formula, symmetry, method, "theoretical smallest direct band-gap energy E_g,dir [eV]"
Ag2GeO3, P-1, r2SCAN, 0.87